First-principles data

## A-site-ordered perovskite Cu3Mn4ThO12
r²SCAN results
max. atomic moment: 2.95 μB
net magnetization: 0.65 T
Fermi-level spin polarization magnitude: 100 %
energy gain of the FM state over the most stable alternative spin configuration: -88 meV per magnetic atom
experiment: saturation moment per atom = 0.47 μB (perovskite-like, powder, neutron diffraction)

## Fe11Si5 (I4/mmm)
r²SCAN results
bulk modulus: 240 GPa